tetragonal KAg2AsO4 (space group I-42m), (100) facet, 8.8-Å-thick slab
functional: r2SCAN+D4
ionization potential: 5.5 eV

hexagonal MoTe2, isolated sheet, number of layers: 1
functional: LDA
E_f: -0.2 eV per atom